Calculated properties

* WNbTa$_2$S$_8$ in P3m1, Se on the S site (Se$_\text{S}$) (site 4 of 8), 1 in 32: r2SCAN+SOC (remark: doubtful: the cells may differ in a second way, such as a distortion that only some of them made, so their differences needn't come from the stated change) near-Fermi-level density of states (DOS, window half-width ≈ 0.4 eV) 0.454 states/eV per atom